First-principles data

monoclinic CsNaGe2H6 (space group Pm) was studied in PET-OMat-S (machine-learned potential), where its lowest optical phonon at the zone centre (negative if imaginary) equals -72.43 cm⁻¹.
Sc4As3S (space group Cmmm) (+2% biaxial strain in the (001) plane, other dimensions held) was studied in HISS, where its density of states within about 0.2 eV of the Fermi level equals 0.207 states/eV per atom, its energy relative to the unstrained cell equals 11.36 meV/atom and its mean in-plane stress, positive in tension equals 4.420 GPa.
orthorhombic Ta2NiIrPt2Zn2 (space group C222) (-1.6% (001) biaxial strain) was studied in r2SCAN meta-GGA, where its volume equals 14.4 Å³/atom.
Within r2SCAN meta-GGA, Mg2CdO3 (space group P-3m1) is found to have a mean electronic relative permittivity of 3.776, a long-wavelength refractive index (mean over directions) of 1.943 and a birefringence (extraordinary less ordinary index) of 0.018.
tetragonal VSn3 (space group I4/mmm) was studied in HSE06 hybrid DFT, where its magnetic moment equals 0.80 μB/atom.
trigonal Sb3AlAs4 (space group P3m1) was studied in r2SCAN meta-GGA (remark: doubtful: it relaxed to a cell whose proportions differ from the given one's by over 8%; without LO-TO splitting), where its highest zone-center phonon equals 419 cm-1.
Within optB88-vdW, rhombohedral SrThBr6 (space group R-3) ((0001)-plane biaxial strain: +2%, cell clamped out of plane) is found to have a calculated smallest direct gap of 3.901 eV.
Within DFT (PBEsol), Mg2In3GaO8 (space group R-3m) is found to have a calculated band gap of 1.98 eV.
sulvanite-type Cu3TaTe4 was studied in DFT (PBEsol), where its lowest optical phonon at the zone centre (negative if imaginary) equals 62.45 cm⁻¹, its mean lattice thermal conductivity at 300 K equals 4.770 W/(m K) and its mean lattice thermal conductivity at 300 K with a single isotope of each element equals 4.834 W/(m K).
Within MACE-MPA-0 (machine-learned potential), tetragonal Cu2CdSnTe4 (space group I-42m) (-1.6% axial strain in the [001] direction) is found to have a lowest optical phonon at the zone centre (negative if imaginary) of 43.65 cm⁻¹.
tetragonal RhPt2Zn (space group I-4m2) was studied in DFT (PBEsol), where its formation energy equals -0.23 eV/atom.
body-centered cubic Ta (+2.4% axial strain in the [111] direction) was studied in r2SCAN+SOC, where its resistivity times mean free path, ρλ (in the basal plane) equals 4.426 10⁻¹⁶ Ω m², its resistivity times mean free path, ρλ (along c) equals 4.298 10⁻¹⁶ Ω m², its energy relative to the unstrained cell equals 6.536 meV/atom and its uniaxial stress, positive in tension equals 4.883 GPa.
monoclinic AgVO3 (space group Cm) was studied in AK13, where its mean electronic relative permittivity equals 3.826 and its long-wavelength refractive index (mean over directions) equals 1.956.
orthorhombic Ta2O5 (space group Cmmm) was studied in HSE06 hybrid DFT, where its lattice constant a equals 3.836 Å, its lattice constant b equals 13.02 Å, its lattice constant c equals 3.849 Å, its density equals 7.634 g/cm³, its mean distance to the nearest neighbour equals 1.931 Å and its shortest distance from O to its first shell of neighbours equals 1.897 Å. In the lab, Ta2O5 (β, orthorhombic) shows a density of 8.18 g/cm³.
Within DFT (PBEsol), cubic Hf4C (space group Pm-3m) is found to have a lowest optical phonon at the zone centre (negative if imaginary) of 92.18 cm⁻¹.
2H-TaS2 (-3% (0001) biaxial strain) was studied in rVV10, where its density of states within about 0.2 eV of the Fermi level equals 0.764 states/eV per atom, its energy relative to the unstrained cell equals 29.32 meV/atom and its mean in-plane stress, positive in tension equals -8.365 GPa.
Within r2SCAN meta-GGA, HfFeNiSi2 (space group I-4m2) (-0.8% uniaxial strain along [001]) is found to have a lowest optical phonon at the zone centre (negative if imaginary) of 137.3 cm⁻¹.
cubic Mo3Cu (space group Pm-3n) was studied in r2SCAN meta-GGA, where its Poisson's ratio (Hill average) equals 0.318, its longitudinal speed of sound in a polycrystal equals 6.245 km/s, its transverse speed of sound in a polycrystal equals 3.226 km/s and its elastic Debye temperature equals 440.1 K.
YSc2AlN4 (space group R-3m) (at 6 GPa) was studied in DFT (PBEsol), where its volume equals 10.9 Å³/atom.
tetragonal MgScCu2 (space group P4/mmm) was studied in vdW-DF3-opt2, where its calculated band gap equals 0.00 eV.
tetragonal LaScGa2 (space group P4/mmm) was studied in r2SCAN meta-GGA, where its lowest optical phonon at the zone centre (negative if imaginary) equals 82.89 cm⁻¹.
tetragonal Ta5Nb (space group P4/mmm) was studied in HSE06 hybrid DFT, where its formation energy equals 0.00 eV/atom.
Within DFT (PBEsol), WPtCu (space group P-6m2) (remark: doubtful: the k-mesh, or the interpolation on it, may be too coarse) is found to have a resistivity from phonons at 300 K (in the basal plane) of 20.34 μΩ cm, a resistivity from phonons at 300 K (along c) of 10.22 μΩ cm, an electron-phonon coupling constant λ of 0.332 and an electrons' mean free path at 300 K of 7.757 nm.
Within HSE06 hybrid DFT, orthorhombic Ti2AgAl3 (space group Cmmm) (-0.75% (010) biaxial strain) (remark: without LO-TO splitting) is found to have a highest zone-center phonon of 348 cm-1.